Computed values

| crystal | space group | system | theory | remark | result |
|---|---|---|---|---|---|
| Ti₅Sn₃O | P6₃/mcm | - | r²SCAN | - | theoretical density 6.78 g/cm³; ΔE vs. competing phases 13 meV per atom; cohesive energy 4.93 eV atom⁻¹; electronic density of states at the Fermi level N(E_F) 0.61 per eV per atom |
| double perovskite Ca₃TeO₆ | - | gap: HSE06, wavelength: 589, thickness: 500 | r2SCAN with independent particles and HSE06's gap, where absorption reaches 1 per μm | by direct transitions alone, 0.51 eV above the indirect gap | photon energy at α = 1 × 10⁴ cm⁻¹ 5.96 eV |
| SrCuP | P6₃/mmc | - | r²SCAN | - | theoretical density 4.88 g/cm³; ΔE vs. competing phases -127 meV per atom; cohesive energy 3.99 eV atom⁻¹ |
| HoNi₂Al₅ | Immm | (103) facet | r²SCAN | - | fluorine adsorption energy calculated with the r²SCAN functional -2.016 eV |
| Al₂₄WB₇N₃₂ | P1 | - | r²SCAN | - | K_0 208 GPa |
| Ag₂HgSnTeSe₃ | Cm | (111̄) facet | r2SCAN+rVV10 | perhaps lowered by a distortion | E_surf 0.38 J/m2 |
| Ag₂ZnSiTe₄ | I4̄ | - | r²SCAN | - | theoretical density 5.70 g/cm³; ΔE vs. competing phases -7 meV per atom; cohesive energy 2.85 eV atom⁻¹ |
| Sr4Ta2Nb4O13 | I4/mmm | no spin | r²SCAN | - | volume 13.5 Å³/atom |
| Sc₂PtAs | P2₁/m | (100) facet, slab: large | RPBE | - | H adsorption energy (RPBE) -0.30 eV; RPBE-calculated adsorption energy E_ads for CH₃ 0.97 eV; H adsorption energy minus CH₃ adsorption energy (RPBE) -1.27 eV |
| TcAg₈Ge₇Si₈P₂₄ | Cm | - | r²SCAN | - | net magnetization 0.00 μB/atom |
| Ag₂HgSiSe₃S | Cm | neutral point defect V_S | HSE | - | M_tot(with vacancy) − M_tot(pristine) 0.00 μB |
| Cd3Zn2TeS4 | Imm2 | - | r2SCAN+rVV10 | - | net magnetization 0.00 μB/atom |